formula & system & functional & remark & result \\
\hline
bare Cu(111) & reaction [C4H2S]H* + RuO4 → [C4H2S]ORuO2(OH)* at a full inhibitor layer of thiophene (bound by thiophene → C4H3S* + ½ H2; 4.7 per nm²), 1.48 nm² cell & optB88-vdW//r2SCAN+rVV10 & not checked against measurements & transition-state energy (relative to the separated reactants) -0.26 eV; reaction energy (from the separated reactants to the adsorbed products) -1.75 eV \\
hydroxylated monoclinic HfO2(-111), with 2.3 terminal OH and 2.3 bridging OH per nm² & reaction O-H* + Ru(dmbd)(CO)3 → O-Ru(CO)3(dmbd·H)* (Ru(dmbd)(CO)3 = tricarbonyl(2,3-dimethylbutadiene)ruthenium), 1.31 nm² cell & HSE06-D3(BJ)//r2SCAN+rVV10 & r2SCAN+rVV10 missed its lab check on barriers; a lower path may exist & activation barrier (from the adsorbed state) 1.86 eV; transition-state energy (relative to the separated reactants) 0.74 eV \\
clean Co(0001) & bis(ethylbenzene)molybdenum adsorbed, A = 1.47 nm² per cell & optB88-vdW//r2SCAN+rVV10 & not checked against measurements; a structure isn't fully relaxed; the adsorbed molecule has a nearly broken bond & molecular adsorption energy (negative if bound) -1.77 eV \\
bare Ru(0001) & reaction Ir(MeCp)(chd) → Ir(chd)* + MeCp* (Ir(MeCp)(chd) = (1,3-cyclohexadiene)(methylcyclopentadienyl)iridium), 1.01 nm² cell & RPBE//r2SCAN+rVV10 & not checked against measurements & reaction energy (from the separated reactants to the adsorbed products, with the surface annealed) -1.02 eV \\
a-Al2O3 with a surface OH coverage of 7.2 per nm² & reaction SiCl4 → SiCl3* + Cl* (with one of the surface's OH pulled off it and onto the Si in the product's settled form, so that the unit has no bond to the surface), A = 1.11 nm² per cell & r2SCAN+rVV10 & not checked against measurements; a product has no bond to the surface, and might desorb; one patch of a glass that a learned potential made; other bonds change too; the slab has a lower form & reaction energy (from the separated reactants to the adsorbed products, with the surface annealed) -1.20 eV \\
a-SiO2 with a surface OH coverage of 4.1 per nm² & tricarbonyl(trimethylenemethane)ruthenium adsorbed on a full inhibitor layer of benzoic acid (bound by PhCOOH + OH* → C7H5O2* + H2O; 3.4 per nm²), cell footprint 1.45 nm², gas pressure set to 10 Pa & transition-state theory on ωB97M-V//r2SCAN+rVV10 & not checked against measurements; one patch of a glass that a learned potential made; the slab has a lower form; with estimated vibrations & log10 of the equilibrium fractional coverage by the intact molecule, ignoring reactions (250 °C) -7.7 \\
clean (100) surface of TiN & dicarbonyl(methylcyclopentadienyl)(nitrosyl)molybdenum adsorbed on a full inhibitor layer of aniline (bound by aniline → C6H6N* + ½ H2; 4.5 per nm²), less one molecule per cell,, A = 1.78 nm² per cell & transition-state theory on rev-vdW-DF2//r2SCAN+rVV10 & not checked against measurements; its electronic state is in doubt; with estimated vibrations & Arrhenius activation energy of molecular desorption (250 °C) 0.55 eV; log10 of the rate constant of molecular desorption in s⁻¹ (150 °C) 11.3; log10 of the rate constant of molecular desorption in s⁻¹ (250 °C) 12.6 \\
clean W(110) & tris(tert-butoxy)(hydroxy)silane adsorbed on a full inhibitor layer of butanethiol (bound by BuSH → C4H9S* + ½ H2; 6.1 per nm²), less one molecule per cell,, A = 1.48 nm² per cell & rev-vdW-DF2//r2SCAN+rVV10 & not checked against measurements; the reference layer relaxed to a lower form & molecular adsorption energy (negative if bound) -0.65 eV \\
clean Pt(111) & reaction C4H7O* + H2O → butanal + OH* at a full inhibitor layer of butanal (bound by butanal → C4H7O* + ½ H2; 5.4 per nm²), cell footprint 1.67 nm², gas pressure set to 10 Pa & transition-state theory on optB88-vdW//r2SCAN+rVV10 & r2SCAN+rVV10 missed its lab check on layers' densities and losses; other bonds change too; the loss may only thin the layer & log10 of the net rate per site in s⁻¹, ignoring competing reactions (150 °C) -17.2; log10 of the net rate per site in s⁻¹, ignoring competing reactions (250 °C) -13.8; log10 of the net rate per site in s⁻¹, ignoring competing reactions (350 °C) -11.5; log10 of the net rate per site in s⁻¹, ignoring competing reactions (450 °C) -9.8 \\
amorphous MoO3 with 4.1 OH/nm² (model of the native oxide on Mo) & reaction Ru(tmm)(CO)3 → Ru(tmm)(CO)2* + CO (Ru(tmm)(CO)3 = tricarbonyl(trimethylenemethane)ruthenium) at a full inhibitor layer of butylphosphonic acid (bound by BuPO3H2 + OH* → PC4H10O3* + H2O; 3.4 per nm²), less one molecule per cell,, A = 1.46 nm² per cell & optB88-vdW//r2SCAN+rVV10 & not checked against measurements; one patch of a glass that a learned potential made; the reference layer relaxed to a lower form & reaction energy (from the separated reactants to the adsorbed products) 1.06 eV \\
non-crystalline Si3N4 with 4.3 surface NH2 and 4.3 surface NH per square nanometer & dicobalt hexacarbonyl tert-butylacetylene adsorbed, A = 1.16 nm² per cell & transition-state theory on optB88-vdW//r2SCAN+rVV10 & not checked against measurements; a lower, reacted state exists; one patch of a glass that a learned potential made; the slab has a lower form & Arrhenius activation energy of molecular desorption (250 °C) 1.04 eV; log10 of the rate constant of molecular desorption in s⁻¹ (150 °C) 6.4; log10 of the rate constant of molecular desorption in s⁻¹ (250 °C) 8.8; log10 of the rate constant of molecular desorption in s⁻¹ (350 °C) 10.4; log10 of the rate constant of molecular desorption in s⁻¹ (450 °C) 11.5 \\
hydroxylated hexagonal La2O3(0001), with 10.0 OH per nm² & reaction MoO2Cl2 → MoO2Cl* + Cl* at a full inhibitor layer of butanethiol (bound by BuSH + OH* → C4H9S* + H2O; 5.8 per nm²), 1.20 nm² cell & optB88-vdW//r2SCAN+rVV10 & not checked against measurements; from a constrained structure, not a true saddle; the slab has a lower form; the surface has many forms, and lower ones may exist & transition-state energy (relative to the separated reactants) 1.25 eV; activation barrier (from the adsorbed state) 1.63 eV; shift of the transition-state energy by the inhibitor (inhibited less uninhibited surface, each at its best site) 4.08 eV \\
hydroxylated monoclinic ZrO2(-111), with 4.5 bridging OH per nm², carrying the product of Ru(dmbd)(CO)3 → Ru(dmbd)(CO)2* + CO & reaction Ru(dmbd)(CO)2* + H2 → RuH(CO)2(dmbd·H)*, cell footprint 1.33 nm², gas pressure set to 10 Pa & transition-state theory on rev-vdW-DF2//r2SCAN+rVV10 & not checked against measurements; an unconfirmed saddle; the product can fall back, so it assumes a further step that takes 1 s; with estimated vibrations & log10 of the net rate per site in s⁻¹, ignoring competing reactions (150 °C) -15.9; log10 of the net rate per site in s⁻¹, ignoring competing reactions (250 °C) -14.8; log10 of the net rate per site in s⁻¹, ignoring competing reactions (350 °C) -14.1; log10 of the net rate per site in s⁻¹, ignoring competing reactions (450 °C) -13.6 \\